CoAl [Pm3̄m], relaxed [100] tensile loading at a fixed hydrostatic pressure of 4 GPa, with the pressurized crystal as the stress and strain reference | r2SCAN (remark: run without spin, though a magnetic state lies lower at the highest stress; past the first instability in r2SCAN) | distance between the Co-Co neighbours that the load stretches most (at 27.5% tensile strain): 3.572 Å | distance between the Co-Co neighbours that the load stretches most (at 30% tensile strain): 3.642 Å | distance between the Co-Co neighbours that the load stretches most (at 32.5% tensile strain): 3.712 Å | distance between the Co-Co neighbours that the load stretches most (at 35% tensile strain): 3.783 Å | distance between the Co-Co neighbours that the load stretches most (at 37.5% tensile strain): 3.853 Å | distance between the Co-Co neighbours that the load stretches most (at 40% tensile strain): 3.923 Å